Calculated properties

Hf3Zr2O10 (R-3m) (at 12 GPa) was studied in DFT-PBEsol, where its (V − V0)/V0 equals -4.062 %.
Within DFT-r2SCAN, Cr3Mo4TiN8 (P3m1, No. 156) (under 2 GPa pressure) is found to have a (V − V0)/V0 of -0.561 %.
Within DFT-PBE, SnZn2GeO6 (R3, No. 146) (under 4 GPa pressure) is found to have a (V − V0)/V0 of -2.538 %.
Al2LuYO6 (P-3m1, No. 164) (under 5 GPa pressure) was studied in DFT-PBEsol, where its (V − V0)/V0 equals -2.452 %.
Al2MgCGe (P3m1, No. 156) (under 3 GPa pressure) was studied in DFT-r2SCAN, where its (V − V0)/V0 equals -3.140 %.
Within DFT-PBE, Hf3BC2 (I4/mmm, No. 139) (under 16 GPa pressure) is found to have a (V − V0)/V0 of -6.375 %.
Within DFT-PBEsol, In3Co4Au (P-6m2, No. 187) (under 7.5 GPa pressure) is found to have a (V − V0)/V0 of -6.250 %.
Within DFT-r2SCAN, V5CN4 (R-3m, No. 166) (under 6 GPa pressure) is found to have a (V − V0)/V0 of -1.748 %.
AgInAu2Sn (P3m1) (at 2 GPa) was studied in DFT-PBE, where its (V − V0)/V0 equals -2.841 %.
Within DFT-PBEsol, In2GaAlS6 (P-6m2) (at 1 GPa) is found to have a (V − V0)/V0 of -1.141 %.
Within DFT-PBE, ZnW6SiSe6 (P-6, No. 174) (under 3 GPa pressure) is found to have a (V − V0)/V0 of -6.247 %.
SnGeSi6 (R3m, No. 160) (under 3 GPa pressure) was studied in DFT-PBE, where its (V − V0)/V0 equals -3.604 %.
Within DFT-PBEsol, Al4GaInN6 (P3m1, No. 156) (under 7.5 GPa pressure) is found to have a (V − V0)/V0 of -3.688 %.
Within rev-vdW-DF2, SnCdS2 (P4mm, No. 99) (under 1 GPa pressure) is found to have a (V − V0)/V0 of -4.077 %.
Within DFT (LDA), AlBe (P-6m2, No. 187) (under 4 GPa pressure) is found to have a (V − V0)/V0 of -3.683 %.
AsSbSTe2 (R3m, No. 160) (under 2 GPa pressure) was studied in PBE+D3(BJ), where its (V − V0)/V0 equals -4.101 %.